Simulation summary

With HSE, we obtain for W2TiMoTe8 (Pmm2, No. 25) a density of states within about 0.4 eV of the Fermi energy of 0.295 states/eV per atom. Calculations on Ag substituting for Mg in Mg2Ti3AlS8 (R-3m, No. 166) (1 in every 4 substituted) with MS1 yield a density of states within about 0.4 eV of the Fermi energy of 0.243 states/eV per atom, a spin polarization near the Fermi level of 96.66 %, a total spin moment per cell of 5 Bohr magnetons and a highest spin magnetic moment among all atomic sites of 0.846 Bohr magnetons. With DFT-LDA, we obtain for a neutral missing Si atom in Ti3Cr2Si3 (P63/mcm, No. 193) (32 atoms/cell) (remark: doubtful: the average over energy may be far from the value at the Fermi level itself, and can even change the other way) a density of states within about 0.4 eV of the Fermi energy of 0.781 states/eV per atom. Calculations on La substituting for Ba in BaRh3Ge2 (P6/mmm) (1 in 6) with GGA-PBEsol yield a density of states within about 0.4 eV of the Fermi energy of 0.356 states/eV per atom. With BEEF-vdW, we obtain for Ag2CuSbSe4 (I-42m, No. 121) a density of states within about 0.4 eV of the Fermi energy of 0.429 states/eV per atom. With SCAN+rVV10, we obtain for a neutral missing As atom (site 2 of 2) in La8As4PSe3 (R-3m, No. 166) (32 atoms/cell) a density of states within about 0.4 eV of the Fermi energy of 0.416 states/eV per atom. With HSE, we obtain for Ta3Nb5Co8 (Cm, No. 8) a density of states within about 0.4 eV of the Fermi energy of 0.390 states/eV per atom. Calculations on K substituting for Ba (12-fold site) in Ba8Sr6Ir (R-3, No. 148) (1 in every 16 substituted) with r²SCAN yield a density of states within about 0.4 eV of the Fermi energy of 1.208 states/eV per atom. With HISS, we obtain for a neutral missing Pd atom (site 1 of 3) in PtPd3Ni4Si8 (Pm, No. 6) (32 atoms/cell) a density of states within about 0.4 eV of the Fermi energy of 0.205 states/eV per atom. Calculations on a neutral interstitial Ar atom in BaHf4S8 (R-3m, No. 166) (26 atoms/cell) with r2SCAN+SOC yield a density of states within about 0.4 eV of the Fermi energy of 0.324 states/eV per atom. Calculations on Bi substituting for Ti in Ti3Sn (Pm-3m, No. 221) (1 in every 24 substituted) with HSE yield a density of states within about 0.4 eV of the Fermi energy of 0.863 states/eV per atom. Calculations on Sn substituting for P in Li2SrAg2P2 (R-3m) (1 in 8) with GGA-PBEsol yield a density of states within about 0.4 eV of the Fermi energy of 0.161 states/eV per atom. Calculations on V7Co6 (R-3m, No. 166) with r2SCAN+rVV10 yield a density of states within about 0.4 eV of the Fermi energy of 1.110 states/eV per atom. With rVV10, we obtain for Ta2Sn3SSe9 (P1) (remark: doubtful: the average over energy may be far from the value at the Fermi level itself, and can even change the other way) a density of states within about 0.4 eV of the Fermi energy of 0.222 states/eV per atom. With GGA-PBEsol, we obtain for Ir substituting for Co in Ti4Co (I4/m, No. 87) (1 in every 5 substituted) a density of states within about 0.4 eV of the Fermi energy of 1.292 states/eV per atom. Calculations on a neutral interstitial N atom in Ta3MoS6Se2 (Imm2, No. 44) (24 atoms/cell) with r2SCAN+D3(BJ) yield a density of states within about 0.4 eV of the Fermi energy of 0.310 states/eV per atom. With HSE, we obtain for Ti5Cu3 (Im-3m, No. 229) (remark: doubtful: the average over energy may be far from the value at the Fermi level itself, and can even change the other way) a density of states within about 0.4 eV of the Fermi energy of 1.244 states/eV per atom. With GGA-PBEsol, we obtain for a neutral Sc interstitial in MgScZn3 (P21/m, No. 11) (40 atoms/cell) a density of states within about 0.4 eV of the Fermi energy of 0.537 states/eV per atom. With optB86b-vdW, we obtain for V substituting for Al (11-fold site) in Cu2Al3 (P-3m1) (1 in 18) a density of states within about 0.4 eV of the Fermi energy of 0.329 states/eV per atom, a spin polarization near the Fermi level of 3.60 %, a total spin moment per cell of 2.217 Bohr magnetons and a highest spin magnetic moment among all atomic sites of 1.863 Bohr magnetons. With DFT-LDA, we obtain for Pb substituting for Ni in L12 trinickel aluminide (1 in every 24 substituted) a density of states within about 0.4 eV of the Fermi energy of 0.949 states/eV per atom, a total spin moment per cell of 0.008 Bohr magnetons and a highest spin magnetic moment among all atomic sites of 0.001 Bohr magnetons. With HISS, we obtain for Cu5Au3In (Imm2, No. 44) a density of states within about 0.4 eV of the Fermi energy of 0.239 states/eV per atom and an enthalpy of mixing ΔH_mix from the I4/mmm end members Cu8In and Au8In of -53.30 meV per atom. With MS0, we obtain for Cu substituting for Rh (13-fold site) in MoRh3Al2 (P4/mmm, No. 123) (1 in every 12 substituted) a density of states within about 0.4 eV of the Fermi energy of 0.409 states/eV per atom. Calculations on MnCoB2 (Pmc21) with r2SCAN+rVV10 yield a density of states within about 0.4 eV of the Fermi energy of 0.469 states/eV per atom, a spin polarization near the Fermi level of -41.00 % and a highest spin magnetic moment among all atomic sites of 2.280 Bohr magnetons. Calculations on Ti8Ta4Co3Ni (I4/mmm) with GGA-PBEsol yield a density of states within about 0.4 eV of the Fermi energy of 0.977 states/eV per atom and an enthalpy of mixing ΔH_mix from the P4/mmm end members Ti2TaNi and Ti2TaCo of -1.867 meV per atom. With r2SCAN+rVV10, we obtain for a neutral missing Pt atom in Co2Pt (Pnma, No. 62) (24 atoms/cell) a density of states within about 0.4 eV of the Fermi energy of 0.815 states/eV per atom, a spin polarization near the Fermi level of -68.99 %, a total spin moment per cell of 34.1 Bohr magnetons and a highest spin magnetic moment among all atomic sites of 2.162 Bohr magnetons. Calculations on MnCoSn4 (C2/m, No. 12) with r²SCAN (remark: doubtful) yield a density of states within about 0.4 eV of the Fermi energy of 0.380 states/eV per atom, a spin polarization near the Fermi level of 15.84 % and a highest spin magnetic moment among all atomic sites of 3.970 Bohr magnetons. With HSEsol+SOC, we obtain for Pb substituting for Ta in D022 TaAl3 (I4/mmm) (1 in 9) a density of states within about 0.4 eV of the Fermi energy of 0.218 states/eV per atom. With HSE, we obtain for C substituting for O in romarchite (tin monoxide) (1 in every 16 substituted) (remark: doubtful: the average over energy may be far from the value at the Fermi level itself, and can even change the other way) a density of states within about 0.4 eV of the Fermi energy of 0.073 states/eV per atom. With r²SCAN, we obtain for Li substituting for Ag in LaYAgZn (F-43m, No. 216) (1 in every 8 substituted) a density of states within about 0.4 eV of the Fermi energy of 0.896 states/eV per atom. Calculations on Pd6SiSb2 (P31m, No. 157) with DFT-LDA yield a density of states within about 0.4 eV of the Fermi energy of 0.351 states/eV per atom. With HSE, we obtain for a neutral missing Pt atom (next to 2 Fe, 6 Ni and 4 Pt) in FePt6Ni5 (Cmmm, No. 65) (36 atoms/cell) a density of states within about 0.4 eV of the Fermi energy of 0.320 states/eV per atom, a spin polarization near the Fermi level of -28.69 %, a total spin moment per cell of 33.77 Bohr magnetons and a highest spin magnetic moment among all atomic sites of 3.703 Bohr magnetons. Calculations on a neutral N interstitial in Co2Pt5Ni5 (C2/m) (36-atom cell) with optB88-vdW yield a density of states within about 0.4 eV of the Fermi energy of 1.346 states/eV per atom, a spin polarization near the Fermi level of -39.07 % and a highest spin magnetic moment among all atomic sites of 1.830 Bohr magnetons.